DFT results

Calculations on GeMg2P2Se (No. 119) with r2SCAN+rVV10 yield a formation energy of -0.68 eV per atom.
Calculations on ScNiAl2 (Cmcm) with r²SCAN yield a bulk modulus of 114 GPa.
Calculations on Hf2LiN4Zr (No. 123) with r²SCAN yield a net magnetic moment of 0.00 μB per atom.
Calculations on AsCuGaP3Si2 (No. 1) with r2SCANh (remark: without LO-TO splitting) yield a highest zone-center phonon frequency of 495 cm⁻¹.
With HSE06, we obtain for AgCd2InS4 (No. 82) a highest vibration at Γ, without the longitudinal shift, in HSE06 of 315 cm⁻¹, a strength of the strongest infrared line in HSE06 of 825 km/mol per formula unit, a strength per volume of all the infrared lines in HSE06 of 10.84 km/mol per Å³, a share of the strongest infrared line in the strength of all, in HSE06 of 38 % and a frequency of the strongest infrared line in HSE06 of 216 cm⁻¹.
Calculations on Ca3HfO18Sn5Sr3 (No. 11) with HSE06 yield a formation energy of -2.41 eV per atom.
Calculations on As2Se3 (R-3m) (carriers: holes) with HSE06 with spin-orbit coupling where it matters, at 300 K yield a density-of-states mass of the holes in HSE06 of 1.27 mₑ.
Calculations on calcium orthovanadate (No. 14) with PBEsol yield a formation energy of -2.88 eV per atom. Measurements on Ca3V2O8 (R3c) find a formation enthalpy of -3782.5 kJ/mol (298 K).
With r²SCAN, we obtain for LiIn3Se4 (Pm-3m) a bulk modulus of 61 GPa.
With r2SCAN+rVV10, we obtain for Nb6SnAs (Pm-3) a net magnetic moment of 0.00 μB per atom.
With r²SCAN, we obtain for AsHfTa2 (No. 63) a formation energy of -0.58 eV per atom.
Calculations on HgK2O4Ti (No. 62) with HSE06+D3 yield a calculated band gap of 3.75 eV.
With r²SCAN, we obtain for Ca3Ga4Si4Sr (No. 187) a net magnetic moment of 0.00 μB per atom.
With r²SCAN, we obtain for BO3Si (No. 146) a density of 2.19 g/cm³, an energy above competing phases of 153 meV/atom and a cohesive energy of 6.40 eV/atom.
Calculations on BC8PSi8 (No. 156) with r2SCAN+rVV10, without spin-orbit coupling, averaged at 300 K, over all directions yield a mean hole mass of 0.68 mₑ.
Calculations on a (0 1 0)-oriented surface of Hf8O15 (No. 1) with r²SCAN yield a surface energy of 1.39 J/m².
Calculations on FeRuSi3 (No. 14) with HSE06 yield a calculated band gap of 1.22 eV.
With r²SCAN, we obtain for a (0 0 1)-oriented surface of B4Cr3Si (No. 47) a surface energy of 1.84 J/m².
With r²SCAN, we obtain for SnGe2O6 (C2/c) a volume of 13.3 Å³ per atom.
With r2SCAN+rVV10, we obtain for Pb4SrTe5 (No. 139) a formation energy of -0.79 eV per atom.
Calculations on Fe15Ga8Sc6 (No. 225) with a learned potential, at 300 K with vibrations, on a structure that the potential relaxed and DFT didn't yield a volume at 300 K with vibrations by a learned potential of 14.48 Å³ per atom.
Calculations on NaMg6GaO8 (Fm-3m) with r2SCANh yield a density of 4.04 g/cm³ and an energy above competing phases of 19 meV/atom.
With r²SCAN, we obtain for YCoC2 (Amm2) a mean linear thermal expansion at 300 K in the full quasi-harmonic approximation by r2SCAN of 7.6 10⁻⁶/K and a share of the positive part of the expansion at 300 K that modes with a negative Grüneisen parameter cancel, by r2SCAN of 1 %.
Calculations on GeTa2Te (No. 187) with r2SCAN+rVV10 yield a net magnetic moment of 0.00 μB per atom.